Computed values

| Crystal | Space group | expt. | Method | Result |
|---|---|---|---|---|
| NiAs-type MgTe | P6₃/mmc, hexagonal | MgTe (phase not stated): cohesive energy 571 kJ/mol, or 2.96 eV per atom (heats of formation); MgTe (wurtzite, P63mc): density 3.85 g/cm³ | r²SCAN+rVV10 | crystal density 4.85 g/cm^3; formation energy with respect to competing phases 23 meV/atom; crystal binding energy relative to isolated atoms 3.17 eV/atom |
| Sr₂InTaO₆ | R3, rhombohedral | - | r2SCAN meta-GGA | magnetic moment 0.00 μB/atom |